When Al3In2Sb5(11-20) surface (R3m) (6.7 Å film) is calculated with r2SCAN+D4 (remark: doubtful: it includes the strain energy of another functional's geometry), the surface energy per unit area is 0.65 J m⁻².

When Hg2Cd3S3Se2(11-20) surface (R3m) (8.6 Å film) is calculated with r2SCAN, the surface energy per unit area is 0.31 J m⁻².

We ran PBE on MoW(010) surface (Cmmm) (9.0 Å film) and found that its surface energy per unit area is 3.04 J m⁻².

We ran PBE on the (100) surface of Sr4CuCoN4 (C2/m) (18.6 Å film) (remark: doubtful: it includes the strain energy of another functional's geometry) and found that its surface energy per unit area is 0.69 J m⁻².

We ran PBEsol on rutile CoF2(001) surface (4.8 Å film) and found that its surface energy per unit area is 0.82 J m⁻².

When the (110) surface of zinc-blende CdTe (F-43m) (4.7 Å film) is calculated with PBE, the surface energy per unit area is 0.17 J m⁻².

We ran vdW-DF2 on B20 NiSi(001) surface (8.9 Å film) (remark: doubtful: it includes the strain energy of another functional's geometry) and found that its surface energy per unit area is 0.23 J m⁻².

When the (11-20) surface of KBiS2 (R-3m) (6.1 Å film) is calculated with PBEsol, the surface energy per unit area is 0.58 J m⁻².

We ran r2SCAN on TiNb4N5(110) surface (I4/mmm) (4.4 Å film) (remark: doubtful: it includes the strain energy of another functional's geometry) and found that its surface energy per unit area is 1.30 J m⁻².

When LiSiNO(100) surface (Pca2_1) (7.9 Å film) is calculated with r2SCAN, the surface energy per unit area is 1.75 J m⁻².

When the (100) surface of Cu3Se2 (P-421m) (12.5 Å film) is calculated with PET-OMat-S (machine-learned potential), the surface energy per unit area is 1.00 J m⁻².

Experimentally, GaP (F-43m) has a surface energy of 1.5 J/m² (single crystal, (110) face, indentation bend fracture). We ran PBEsol on 2H-GaP(11-20) surface (7.8 Å film) (remark: doubtful: it includes the strain energy of another functional's geometry) and found that its surface energy per unit area is 0.76 J m⁻².